Simulation summary

compound; space group; system; method; tensile surface stress averaged over directions [N/m]
Heusler InMnCu2 (111) surface; -; top layer a half layer of In, then Cu; DFT (r2SCAN); 2.4
CuPt2F12; P-1; (011) surface, ending in F over F and F; r2SCAN+rVV10; 0.3
Al2Ir2NiFeZr2 (001) surface; #115; top layer a half layer of NiIr, then ZrAl; DFT (r2SCAN); 2.7
RuMnO4 (100) surface; #109; top layer O, then MnRuO2; DFT (r2SCAN); 1.1
MoN2 (0001) surface; #194; top layer N, then Mo; DFT (r2SCAN); -3.6
NiPt2Ge (001) surface; #69; top layer a half layer of Pt, then Ge; DFT (r2SCAN); 1.7
hcp Os (0001) surface; -; top layer Os, then Os; DFT (r2SCAN); 5.5
V2P5O16 (001) surface; #13; top layer O, then PO; DFT (r2SCAN); 0.8
C14 HfAl2; P63/mmc; (10-11) surface, ending in half a plane of Al over 2 Al; DFT (r2SCAN); 2.4
Zn3Ca5 (001) surface; #140; top layer a half layer of Zn, then 2 Ca; DFT (r2SCAN); -0.6
Cd2GeAs4; Pnma; (101) surface, ending in 2 Cd over As; DFT (r2SCAN); 0.4
patrónite (VS4); -; (010) face, top layer S, then 2 S; r2SCAN+rVV10; 0.0
ZnCd2Te2Se (100) surface; #36; top layer CdTe, then ZnSe; r2SCAN+rVV10; 0.6
ordered MgSe0.5S0.5 (10-11) surface; #166; top layer a half layer of S, then Mg; DFT (r2SCAN); 0.0
Sc6As2S (310) surface; #12; top layer As, then Sc; DFT (r2SCAN); 1.1
Fe4AlSi3; P4/mmm; (001) surface, ending in half a plane of AlSi over 2 Fe; DFT (r2SCAN); 2.1
Fe4CaO6 (001) surface; #63; top layer a half layer of O, then Fe; r2SCAN+U; 0.4
Sr3NiNb2O9; P-3m1; (01-12) surface, ending in half a plane of O over SrNbO; r2SCAN+U; 1.3
IrTa3Zr2 (10-10) surface; #194; top layer Zr2Ta, then 2 Ta; DFT (r2SCAN); 2.2
LaTaGe3; P63/mmc; (0001) surface, ending in half a plane of Ta over LaGe3; DFT (r2SCAN); 0.9
V2Zr2C3 (31-1) surface; #12; top layer V, then Zr2C3; DFT (r2SCAN); 2.2
Al2NiHo (001) surface; #63; top layer Al, then HoNi; DFT (r2SCAN); 1.2
pyrite-type GeN2 (210) surface; -; top layer a half layer of N, then a half layer of Ge, a half layer of N and N; DFT (r2SCAN); -1.3
C9H9ClCuN5; P-1; (100) surface, ending in H (out of CNH) over C (out of CH), 2 H (out of C2H3), C2H (out of C2H3), H (out of CH), C, CN (out of CNH) and N; r2SCAN+rVV10; 0.0